- IrAl (space group Pm-3m), antisite disorder, long-range order parameter 0.75, where 1 is ordered and 0 random: r²SCAN on PBEsol geometries (remark: a cell changed shape, which a film might not allow) estimated relative weight of Ir states in the Fermi-level PDOS 97 %, estimated relative weight of Al states in the Fermi-level PDOS 3 %
- CCHCHCHCO(a) → CHCHCHC(a) + CO(a) on the rhodium (211) surface: RPBE//rev-vdW-DF2 barrier height from the adsorbed reactant to the transition state 0.36 eV
- amorphous ternary oxide containing indium and zinc in a mole ratio of 1 to 3, O atom (bonded to 2 In and 2 Zn; 1.91 Å from the defect) at an O vacancy (charge +2; the missing O was bonded to 3 In and 1 Zn; nearest metals Zn at 1.7 Å, In at 2.6 Å, In at 2.7 Å, In at 2.8 Å and Zn at 3.2 Å): LAK on r²SCAN geometries (remark: such values missed their lab check; a learned potential made the glass; includes a lasting rearrangement of the glass) NQCC C_Q for ¹⁷O 3.46 MHz
- interfacial H in the coincidence cell of Cu(111) on Ta-terminated trigonal Ta₂N(0001), 0.72 nm² of interface per solute atom, surface cell ratio 13:9, relative rotation 13.9°, residual Ta₂N strain -1.2% / -1.2%: RPBE (remark: not checked against measurements; an idealized interface, with no sites tried inside the Ta2N) min E_seg vs. interstitial solute in bulk Cu (E_seg < 0: segregation favored) -0.50 eV